Simulation summary

At the HSE06 level, substitutional Ti on the Ge site in Bi$_{2}$Ge$_{3}$O$_{9}$ in No. 176 (site fraction 1/6) (remark: doubtful: it includes the strain energy of another functional's geometry) shows a substitution energy of -4.20 eV.

At the HSE06 level, substitutional Pb on the In site (site 2 of 3) in Al$_{5}$As$_{2}$In$_{3}$P$_{6}$ in No. 6 (site fraction 1/6) (remark: doubtful: it includes the strain energy of another functional's geometry) shows a substitution energy of 1.91 eV.

According to HSE06, substitutional Hf on the Sb site in enargite-type Cu$_{3}$S$_{4}$Sb (site fraction 1/4) has a substitution energy of -3.28 eV.

According to PET-OMat-S (machine-learned potential), substitutional Mg on the In site (site 1 of 2) in AcBr$_{6}$In$_{2}$Rb in No. 146 (site fraction 1/6) has a substitution energy of -0.13 eV.

At the PET-OMat-S (machine-learned potential) level, Sb substituting for Se in Sn3SeTe2 in P-3m1 (1 in 4) shows a substitution energy of 1.04 eV.

At the optPBE-vdW level, substitutional Cl on the S site in Ag$_{2}$In$_{2}$SSe$_{3}$ in No. 5 (site fraction 1/4) (remark: doubtful: it includes the strain energy of another functional's geometry) shows a substitution energy of 0.11 eV.

According to PBEsol, substitutional Ga on the Zn site in Al$_{2}$Cu$_{2}$Zn in No. 13 (site fraction 1/6) has a substitution energy of -0.11 eV.

At the OFR2 level, substitutional As on the Si site (4-fold site) in Cu$_{4}$Si$_{3}$Sr$_{2}$Zn in No. 21 (site fraction 1/9) (remark: doubtful: it includes the strain energy of another functional's geometry) shows a substitution energy of -0.55 eV.

According to optB88-vdW, substitutional Rb on the Cs site in As$_{2}$CdCs$_{2}$Sr in No. 115 (site fraction 1/8) has a substitution energy of 0.12 eV.

According to LDA, substitutional Zn on the Ga site in GaInS$_{3}$ in No. 169 (site fraction 1/6) (remark: doubtful: it includes the strain energy of another functional's geometry) has a substitution energy of 1.60 eV.

At the r2SCAN+rVV10 level, substitutional Si on the Ge site (site 4 of 4) in GaGe$_{5}$Mn$_{6}$Zr in No. 187 (site fraction 1/15) shows a substitution energy of -0.10 eV.

At the r2SCAN level, substitutional In on the Ni site in L12 trinickel silicide (site fraction 1/24) shows a substitution energy of 2.07 eV.

At the HSE06+D3(BJ) level, substitutional Sn on the Se site in beta-indium(II) selenide (site fraction 1/16) (remark: doubtful: it includes the strain energy of another functional's geometry) shows a substitution energy of 3.31 eV.

At the PBEsol level, substitutional Te on the Ge site in α-quartz germanium oxide in No. 152 (site fraction 1/9) (remark: doubtful: two programs disagree under PBEsol) shows a substitution energy of 2.78 eV.

According to PBEsol, substitutional Cu on the Fe site (site 1 of 2) in Fe$_{3}$Ni in No. 139 (site fraction 1/27) has a substitution energy of -0.06 eV.

At the PBEsol level, Si substituting for In (site 3 of 7) in In7NP6 in Cm (1 in 21) (remark: doubtful) shows a substitution energy of 0.34 eV.

According to vdW-DF, substitutional Ti on the In site (site 2 of 5) in As$_{2}$GaIn$_{5}$Sb$_{4}$ in No. 8 (site fraction 1/15) (remark: doubtful: it includes the strain energy of another functional's geometry) has a substitution energy of 0.42 eV.

According to HSE06, substitutional Re on the vanadium site in tetragonal zircon bismuth orthovanadate in No. 141 (site fraction 1/6) (remark: doubtful: it includes the strain energy of another functional's geometry) has a substitution energy of 5.47 eV.

According to PBEsol, substitutional Sb on the Si site in GeRh$_{2}$SiSr in No. 67 (site fraction 1/6) has a substitution energy of 0.74 eV.

At the rev-vdW-DF2 level, Au substituting for Ag (site 1 of 7) in NiAg11Sn4 in Pmm2 (1 in 22) (remark: doubtful: it includes the strain energy of another functional's geometry) shows a substitution energy of -0.18 eV.

At the SevenNet-0 (machine-learned potential) level, substitutional Sb on the W site in Al$_{12}$W in No. 204 (site fraction 1/4) shows a substitution energy of 3.38 eV.

According to r2SCAN+SOC, substitutional Hf on the Nb site in Nb$_{3}$Rh in No. 223 (site fraction 1/24) has a substitution energy of -0.19 eV.

At the LDA level, substitutional S on the Te site (site 3 of 3) in Sb$_{3}$Te$_{4}$Y$_{8}$ in No. 12 (site fraction 1/8) (remark: doubtful: it includes the strain energy of another functional's geometry) shows a substitution energy of -1.48 eV.

According to PBEsol, substitutional Sb on the Sn site in Ba$_{5}$In$_{2}$Sn in No. 69 (site fraction 1/4) has a substitution energy of -0.99 eV.

According to MACE-MPA-0 (machine-learned potential), substitutional Sb on the vanadium site in 1T-vanadium(IV) sulfide (site fraction 1/9) (remark: doubtful: it includes the strain energy of another functional's geometry) has a substitution energy of 2.56 eV.

According to WC, substitutional Pb on the As site in ThCr2Si2-type As$_{2}$Rh$_{2}$Sr (site fraction 1/10) (remark: doubtful: it includes the strain energy of another functional's geometry) has a substitution energy of 1.31 eV.

According to optB86b-vdW, substitutional Cu on the Zn site (site 1 of 2) in monoclinic zinc diphosphide (site fraction 1/8) (remark: doubtful: it includes the strain energy of another functional's geometry) has a substitution energy of 0.35 eV.

According to N12, Au substituting for Hg in Ba2Hg in I4/mmm (1 in 9) has a substitution energy of -0.08 eV.

At the vdW-DF-cx level, substitutional Ge on the Si site in Si$_{2}$Ta$_{2}$Ti in No. 127 (site fraction 1/12) (remark: doubtful: it includes the strain energy of another functional's geometry) shows a substitution energy of 0.73 eV.

According to PET-OMat-S (machine-learned potential), substitutional Ag on the Si site in titanium disilicide (TiSi$_{2}$) in No. 153 (site fraction 1/18) has a substitution energy of 1.84 eV.

At the PBEsol level, substitutional Cl on the O site in F$_{5}$OSn$_{2}$ in No. 12 (site fraction 1/4) shows a substitution energy of 3.24 eV.

At the LDA level, substitutional Li on the Mg site in I$_{4}$MgV in No. 166 (site fraction 1/4) (remark: doubtful: it includes the strain energy of another functional's geometry) shows a substitution energy of 0.37 eV.